- Li3Co4O8 (R-3m): r2SCAN+U electron effective mass 11.00 m_e